Calculated properties

crystal  space group  functional  work function [eV]
KCu5Si3 (010)  Cmcm  PBEsol  3.41
MnNi2 (001)  Immm  r²SCAN  3.76